{"compound": "gold indium sulfide AuInS2", "space_group": "#121", "method": "HSE06", "calculated band gap [eV]": 2.84}
{"compound": "calcium indium hydride Ca3InH2", "space_group": "#63", "method": "r2SCAN", "calculated band gap [eV]": 0.00}
{"compound": "intermetallic Mg4ZrAg5", "space_group": "#123", "method": "r2SCAN", "calculated band gap [eV]": 0.00}
{"compound": "barium bismuth nickel oxide Ba2BiNiO6", "space_group": "#225", "method": "HSE06", "calculated band gap [eV]": 0.00}
{"compound": "C13H9N3O5", "space_group": "#4", "method": "HSE06", "calculated band gap [eV]": 2.96}
{"compound": "rubidium manganese uranium selenide Rb2Mn2USe6", "space_group": "#12", "method": "r²SCAN+rVV10", "calculated band gap [eV]": 0.00}
{"compound": "C9H13N3O5", "space_group": "#4", "method": "HSE06", "calculated band gap [eV]": 5.69}
{"compound": "Fe5Mn3Ca2Sr6O24", "space_group": "#3", "method": "HSE06", "calculated band gap [eV]": 0.00}
{"compound": "SrGeOS", "space_group": "#57", "method": "HSE06", "calculated band gap [eV]": 3.05}
{"compound": "Ca3MoO6", "space_group": "R-3", "method": "GW (G₀W₀@r²SCAN)", "calculated band gap [eV]": 4.57}
{"compound": "intermetallic TaV2WMo5", "space_group": "#36", "method": "r2SCAN", "calculated band gap [eV]": 0.00}
{"compound": "Tl2Dy2ZrSe6", "space_group": "C2/m", "method": "HSE06", "remark": "4f levels left out", "calculated band gap [eV]": 1.48}
{"compound": "rubidium actinium copper oxide RbAcCuO3", "space_group": "#12", "method": "r2SCAN", "calculated band gap [eV]": 1.08}
{"compound": "scandium oxide Sc6O5", "space_group": "#12", "method": "HSE06", "calculated band gap [eV]": 0.00}
{"compound": "CaLaPt8B2", "space_group": "P6/mmm", "method": "r2SCAN", "calculated band gap [eV]": 0.00}
{"compound": "AlNdGe2O7", "space_group": "#14", "method": "HSE06", "remark": "4f levels left out", "calculated band gap [eV]": 5.37}